DFT results

(0001)-oriented beta-Si$_{3}$N$_{4}$ with surface concentrations of 6.0 NH$_{2}$/nm2 and 6.0 NH/nm2, reaction Al-N-H* + SiH2Cl2 → Al-N-SiH2Cl* + HCl (next cycle's ligand exchange; following N-H* + AlMe3 → N-AlMe2* + CH4 and then N-AlMe2* + NH3 → N-AlMe(NH2)* + CH4 and then N-AlMe(NH2)* + NH3 → N-Al(NH2)2* + CH4; the grafted Al is bonded to one N and two NH2 of the surface), in-plane supercell area of 1.50 nm² | r2SCAN+rVV10 | highest occupied level of the slab (before the step, relative to vacuum) -4.43 eV | lowest unoccupied level of the slab (before the step, relative to vacuum) -0.80 eV | change in the cell's outward dipole (at the transition state, from the surface before the step) -1.33 e Å
a-SiO$_{2}$ surface with an areal OH density of 4.1 × 10¹⁴ cm⁻², reaction (O)2GaMe* + H2O → (O)2Ga(OH)* + CH4 (co-reactant's ligand exchange; following O-H* + GaMe3 → O-GaMe2* + CH4 and then O-H* + O-GaMe2* → (O)2GaMe* + CH4; the grafted Ga is bonded to two O of the surface), in-plane supercell area of 1.45 nm² | r2SCAN+rVV10 (remark: one patch of a glass that a learned potential made) | highest occupied level of the slab (after the step, with any gaseous product gone, relative to vacuum) -8.06 eV | lowest unoccupied level of the slab (after the step, with any gaseous product gone, relative to vacuum) -2.20 eV | change in the cell's outward dipole (after the step, with any gaseous product gone, from the surface before the step) -0.32 e Å